DFT results

At the r2SCAN meta-GGA level, TaIrGa [P-6m2] shows a field gradient Vzz (Ta) of -22.2 ×10²¹ V/m², a field gradient's asymmetry (Ta) of 0.00, a quadrupole coupling size (Ta) of 1700 MHz, a highest NQR line (Ta) of 364 MHz, a field gradient Vzz (Ga) of 13.5 ×10²¹ V/m² and a field gradient's asymmetry (Ga) of 0.00.
At the r2SCAN meta-GGA level, Cu3RuS4 [I-42m] shows a field gradient Vzz (Ru) of -2.07 ×10²¹ V/m², a field gradient's asymmetry (Ru) of 0.00, a quadrupole coupling size (Ru) of 23.0 MHz, a highest NQR line (Ru) of 6.90 MHz, a field gradient Vzz (S) of 5.70 ×10²¹ V/m² and a field gradient's asymmetry (S) of 0.07.